{"formula": "bare CoSi2(111), ending in a Si-Co-Si trilayer", "case": "intact adsorbed hexafluoroacetylacetone (enol), coverage 0.91 per nm²", "xc": "r2SCAN on r2SCAN+rVV10 geometries", "work function of the adsorbate-covered surface [eV]": 5.56}
{"formula": "bare RuAl (110) substrate", "case": "reacted SiH3(NEt2) (split into C4H11NSi (on Al and Ru) and 2 × H (on Ru)), adsorption density 1.00 nm⁻²", "xc": "r2SCAN on r2SCAN+rVV10 geometries", "remark": "other products may be lower", "work function of the adsorbate-covered surface [eV]": 3.90}
{"formula": "pristine molybdenum (110) substrate", "case": "intact adsorbed benzaldehyde, adsorption density 0.89 nm⁻²", "xc": "r2SCAN on r2SCAN+rVV10 geometries", "work function of the adsorbate-covered surface [eV]": 4.04}
{"formula": "pristine rhodium (111) substrate", "case": "intact adsorbed pyrrole, adsorption density 1.01 nm⁻²", "xc": "r2SCAN on r2SCAN+rVV10 geometries", "work function of the adsorbate-covered surface [eV]": 3.82}
{"formula": "Ir(111), with a quarter layer of O in fcc hollows (2×2)", "case": "intact adsorbed CF2, coverage 0.98 per nm²", "xc": "r2SCAN on r2SCAN+rVV10 geometries", "remark": "at best metastable, as a reacted form is lower", "work function of the adsorbate-covered surface [eV]": 5.56}
{"formula": "pristine ruthenium (0001) substrate", "case": "reacted AlMeCl2 (split into CH3AlCl (on Ru) and Cl (on Ru)), adsorption density 0.99 nm⁻²", "xc": "r2SCAN on r2SCAN+rVV10 geometries", "remark": "other products may be lower", "work function of the adsorbate-covered surface [eV]": 4.95}
{"formula": "pristine copper (100) substrate", "case": "adsorbed product of the step SiMe3(NMe2) → SiMe3* + NMe2*, adsorption density 0.99 nm⁻²", "xc": "r2SCAN on r2SCAN+rVV10 geometries", "remark": "the product may have lower forms", "work function of the adsorbate-covered surface [eV]": 3.90}
{"formula": "bare NiAl (110) substrate", "case": "reacted SF6 (split into F3S (on Ni) and 3 × F (on Al)), adsorption density 1.08 nm⁻²", "xc": "r2SCAN on r2SCAN+rVV10 geometries", "remark": "other products may be lower", "work function of the adsorbate-covered surface [eV]": 5.29}
{"formula": "bare NiSi(010), in the setting Pnma, whose b is the shortest axis", "case": "reacted SnCl4 (split into Cl2Sn (on Ni and Si) and 2 × Cl (on Si)), coverage 0.89 per nm²", "xc": "r2SCAN on r2SCAN+rVV10 geometries", "remark": "the thin slab distorts; the surface is metastable, as it has a lower form; other products may be lower", "work function of the adsorbate-covered surface [eV]": 5.05}
{"formula": "bare TiN(100)", "case": "intact adsorbed NH2, coverage 0.86 per nm²", "xc": "r2SCAN on r2SCAN+rVV10 geometries", "work function of the adsorbate-covered surface [eV]": 2.78}